Computed values

| Compound | Symmetry | Functional | Remark | Result |
|---|---|---|---|---|
| SnGeTe3 | P21/c, no. 14 | HSE | - | calculated band-gap energy 0.86 eV |
| HgNO2 | P21/c, no. 14 | HSE | - | calculated band-gap energy 3.19 eV |
| HgGa4As4S | R3m, no. 160 | G0W0 with spin-orbit coupling | - | calculated band-gap energy 1.00 eV |
| Ti4CN | Imma, no. 74 | r²SCAN | - | rigidity modulus 58 GPa; E-modulus 154 GPa |
| Zr2NbB6 (10-13) surface | P6/mmm, no. 191 | r²SCAN | on (10−13), next to B and Nb | dissociation barrier of adsorbed H2 (r2SCAN) 0.39 eV; dissociative adsorption barrier of gas-phase H2 (r2SCAN) 0.02 eV; r²SCAN transition state energy for dissociative chemisorption of H2 0.02 eV |
| Sc2MoO6 | P321, no. 150 | r²SCAN+U | - | rigidity modulus 71 GPa; E-modulus 187 GPa |
| HfW2O8 | C2/m | G0W0 from r²SCAN (with r²SCAN's spin-orbit coupling added) | - | calculated min. direct gap (G0W0, incl. SOC) 5.49 eV; smallest vertical gap minus band gap by single-shot GW including spin-orbit effects 0.05 eV |
| Ti3Ge (100) surface | I-4, no. 82 | r²SCAN+rVV10 | - | surface energy σ 2.12 J/m^2 |
| Co3GaSn2 | P6/mmm, no. 191 | r²SCAN | - | V/N 16.3 Å³/atom |
| Sc3Mn4Ge4 (121) surface | Immm, no. 71 | r²SCAN | - | surface energy σ 1.22 J/m^2 |
| TiMn2Al5 | I4/mmm | r²SCAN | - | direction-averaged CLTE at 300 K (full QHA with r2SCAN) 12.8 ×10⁻⁶ K⁻¹; absolute ratio of negative- to positive-Grüneisen mode contributions to thermal expansion at 300 K, calculated with r²SCAN 0.00 % |
| MgMnB2O5 | P-1 | r²SCAN+U | - | V/N 9.9 Å³/atom |